compound  theory  remark  unrelaxed work of adhesion [J/m²]  monolayer–substrate separation [angstrom]  contact work function [eV]  ΔE_vac on adding the sheet [eV]
single-layer α-In2Se3 (octahedral In down) contacted by Ir(111)  r2SCAN+rVV10  the sheet didn't stay whole  1.783  2.417  5.633  -1.616
single-layer WS2 contacted by CoSi2(110)  r2SCAN+rVV10  -  0.398  3.005  5.010  -0.315